Computed values

r2SCAN shifted to the HSE06 gap predicts that orthorhombic GaTa2V2Se8 (Imm2, orthorhombic) has a theoretical absorption onset relative to the band gap of 0.27 eV, a threshold energy for direct absorption of 10 per micrometer of 1.77 eV, an optical absorption coefficient for vertical transitions at a wavelength of 589 nm of 9.7 per μm and an ideal solar cell efficiency for a 0.5 μm thick absorber with direct absorption only of 22.3 %.
r2SCAN shifted to the HSE06 gap gives monoclinic TlBa2PuO6 (C2/m, monoclinic) a theoretical absorption onset relative to the band gap of 0.22 eV, a threshold energy for direct absorption of 10 per micrometer of 2.50 eV, an optical absorption coefficient for vertical transitions at a wavelength of 589 nm of 0.00 per μm and an ideal solar cell efficiency for a 0.5 μm thick absorber with direct absorption only of 14.9 %.
r2SCAN shifted to the HSE06 gap gives rhombohedral TiV(PO4)3 (R3c, rhombohedral) a theoretical absorption onset relative to the band gap of 0.05 eV, a threshold energy for direct absorption of 10 per micrometer of 2.94 eV, an optical absorption coefficient for vertical transitions at a wavelength of 589 nm of 0.00 per μm and an ideal solar cell efficiency for a 0.5 μm thick absorber with direct absorption only of 8.9 %.
r2SCAN+rVV10 shifted to the HSE06 gap predicts that monoclinic YAlSe3 (Cm, monoclinic) has a theoretical absorption onset relative to the band gap of 0.24 eV, a threshold energy for direct absorption of 10 per micrometer of 3.29 eV, an optical absorption coefficient for vertical transitions at a wavelength of 589 nm of 0.28 per μm and an ideal solar cell efficiency for a 0.5 μm thick absorber with direct absorption only of 16.5 %.
r2SCAN+rVV10 shifted to the HSE06 gap gives monoclinic CsSrVSe4 (P21/m, monoclinic) a theoretical absorption onset relative to the band gap of 0.23 eV, a threshold energy for direct absorption of 10 per micrometer of 2.30 eV, an optical absorption coefficient for vertical transitions at a wavelength of 589 nm of 1.4 per μm and an ideal solar cell efficiency for a 0.5 μm thick absorber with direct absorption only of 18.7 %.
r2SCAN+rVV10 shifted to the HSE06 gap predicts that hexagonal Ba3Sr3As4P2 (P-62m, hexagonal) has a theoretical absorption onset relative to the band gap of 0.75 eV, a threshold energy for direct absorption of 10 per micrometer of 2.08 eV, an optical absorption coefficient for vertical transitions at a wavelength of 589 nm of 11 per μm and an ideal solar cell efficiency for a 0.5 μm thick absorber with direct absorption only of 15.0 %.
r2SCAN shifted to the HSE06 gap gives Ba3Si2 (P43212) a theoretical absorption onset relative to the band gap of 0.05 eV, a threshold energy for direct absorption of 10 per micrometer of 0.88 eV, an optical absorption coefficient for vertical transitions at a wavelength of 589 nm of 30 per μm and an ideal solar cell efficiency for a 0.5 μm thick absorber with direct absorption only of 22.8 %.
r2SCAN shifted to the HSE06 gap predicts that trigonal BaZn2P2 (P-3m1, trigonal) has a theoretical absorption onset relative to the band gap of 0.78 eV, a threshold energy for direct absorption of 10 per micrometer of 2.23 eV, an optical absorption coefficient for vertical transitions at a wavelength of 589 nm of 2.2 per μm and an ideal solar cell efficiency for a 0.5 μm thick absorber with direct absorption only of 14.3 %.
r2SCAN shifted to the HSE06 gap gives orthorhombic EuZnH4 (Pnma, orthorhombic) a theoretical absorption onset relative to the band gap of 0.01 eV, a threshold energy for direct absorption of 10 per micrometer of 1.97 eV, an optical absorption coefficient for vertical transitions at a wavelength of 589 nm of 21 per μm and an ideal solar cell efficiency for a 0.5 μm thick absorber with direct absorption only of 25.3 %.
r2SCAN+U shifted to the HSE06 gap predicts that KFePaO5 (C2/c) has a theoretical absorption onset relative to the band gap of 0.10 eV, a threshold energy for direct absorption of 10 per micrometer of 1.94 eV, an optical absorption coefficient for vertical transitions at a wavelength of 589 nm of 16 per μm and an ideal solar cell efficiency for a 0.5 μm thick absorber with direct absorption only of 25.9 %.
r2SCAN+rVV10 shifted to the HSE06 gap predicts that SrSnSe2 (P21/m) has a theoretical absorption onset relative to the band gap of 0.03 eV, a threshold energy for direct absorption of 10 per micrometer of 1.73 eV, an optical absorption coefficient for vertical transitions at a wavelength of 589 nm of 19 per μm and an ideal solar cell efficiency for a 0.5 μm thick absorber with direct absorption only of 29.5 %.
r2SCAN+U shifted to the HSE06 gap predicts that monoclinic CaCrO3 (C2/c, monoclinic) has a theoretical absorption onset relative to the band gap of 0.25 eV, a threshold energy for direct absorption of 10 per micrometer of 2.45 eV, an optical absorption coefficient for vertical transitions at a wavelength of 589 nm of 1.1 per μm and an ideal solar cell efficiency for a 0.5 μm thick absorber with direct absorption only of 19.6 %.
r2SCAN+rVV10 shifted to the HSE06 gap predicts that monoclinic CsCuTiSe3 (P21/m, monoclinic) has a theoretical absorption onset relative to the band gap of 0.15 eV, a threshold energy for direct absorption of 10 per micrometer of 1.73 eV, an optical absorption coefficient for vertical transitions at a wavelength of 589 nm of 25 per μm and an ideal solar cell efficiency for a 0.5 μm thick absorber with direct absorption only of 21.0 %.
r2SCAN+rVV10 shifted to the HSE06 gap gives monoclinic Tl6IBr5 (C2/m, monoclinic) a theoretical absorption onset relative to the band gap of 0.05 eV, a threshold energy for direct absorption of 10 per micrometer of 3.63 eV, an optical absorption coefficient for vertical transitions at a wavelength of 589 nm of 0.00 per μm and an ideal solar cell efficiency for a 0.5 μm thick absorber with direct absorption only of 8.1 %.
r2SCAN+rVV10 shifted to the HSE06 gap predicts that tetragonal Ba6Bi4O (P4/mnc, tetragonal) has a theoretical absorption onset relative to the band gap of 0.13 eV, a threshold energy for direct absorption of 10 per micrometer of 0.69 eV, an optical absorption coefficient for vertical transitions at a wavelength of 589 nm of 28 per μm and an ideal solar cell efficiency for a 0.5 μm thick absorber with direct absorption only of 3.5 %.
r2SCAN shifted to the HSE06 gap gives monoclinic Bi2O2S (bismuth oxysulfide) (C2/c, monoclinic) a theoretical absorption onset relative to the band gap of 0.10 eV, a threshold energy for direct absorption of 10 per micrometer of 2.55 eV, an optical absorption coefficient for vertical transitions at a wavelength of 589 nm of 0.00 per μm and an ideal solar cell efficiency for a 0.5 μm thick absorber with direct absorption only of 16.5 %.